When the (110) tetragonal Al2NiIr2Ru3 surface [P4/mmm] (9.6 Å film) is calculated with HISS (remark: doubtful: it includes the strain energy of another functional's geometry), the E_surf is 3.01 J m-2.
We ran DFT (LDA) on the (100) orthorhombic Ag2GeSTe2 surface [Cmc2_1] (19.5 Å film) and found that its IP is 5.06 eV.
When the (010) monoclinic GaIn3NAs3 surface [Cm] (8.1 Å film) is calculated with DFT-r2SCAN, the calculated lowest direct band-gap energy E_dir is 1.012 eV.
We ran DFT-HSE06 on the (100) tetragonal Pd2CaSiP surface [I4mm] (4.1 Å film) and found that its calculated electronic band gap is 0.00 eV.
When a neutral gold antisite on the arsenic site (AuAs) in hexagonal Au2Sr2PAs [P-6m2] (24-atom cell, from the pure elements) is calculated with DFT-r2SCAN, the formation enthalpy is 1.33 eV.
We ran DFT-PBEsol on a neutral vacancy on the titanium sublattice (VTi) in cubic Al3IrTi [Pm-3m] (30-atom cell, from the pure elements) and found that its formation enthalpy is -0.27 eV.
When the (100) orthorhombic TaMg2N3 surface [Cmc2_1] (5.1 Å film) is calculated with DFT-HSE06, the calculated electronic band gap is 3.33 eV.
When the (110) tetragonal ScLa4Mg3 surface [P4/mmm] (8.2 Å film) is calculated with DFT-HSE06 (remark: doubtful: the cells may differ in a second way, such as a distortion that only some of them made, so their differences needn't come from the stated change), the E_vac − EF is 3.11 eV.